RhF6 (Im-3m); r2SCAN; density 2.78 g/cm³; energy above competing phases 21 meV/atom; cohesive energy 2.93 eV/atom [expt.: density = 3.1 g/cm³ (cubic, 298 K)]